Formula	Symmetry	Case	Method	Remark	Smallest-magnitude principal value of the ⁶⁹Ga hyperfine tensor [MHz]	⁶⁹Ga principal hyperfine coupling constant (second largest in magnitude) [MHz]	⁶⁹Ga principal hyperfine coupling constant (largest in magnitude) [MHz]
wurtzite GaN	P63mc	B on Ga's site next to Cd on Ga's site, charge 0, spin 1/2, about C1 symmetry, nucleus: Ga with 4 N at 1.93 to 2.03 Å, 2.03 Å from the atom with the most spin	HSE06	the isotropic part lacks core polarization	-86.9	-89.1	-90.5